Simulation summary

| Compound | Case | Theory | Remark | k$_B$ T² d ln k$_{des}$/dT for the gaseous product at 250 °C [eV] | log10 of the desorption rate constant of the gaseous product in s⁻¹ at 250 °C |
|---|---|---|---|---|---|
| amorphous HfO$_2$ surface with an OH density of 6.7 nm⁻² | reaction C6H15OSi* + H2O → C6H16OSi + OH* at a full inhibitor layer of butyl(dimethylamino)dimethylsilane (bound by SiMe2(nBu)(NMe2) + H* → SiC6H15* + C2H7N; 2.5 per nm²), surface cell area 1.19 nm², p = 10 Pa | transition-state theory on optB88-vdW//r²SCAN+rVV10 | r2SCAN+rVV10 missed its lab check on layers' densities and losses; one patch of a glass that a learned potential made; other bonds change too | 1.27 | 7.4 |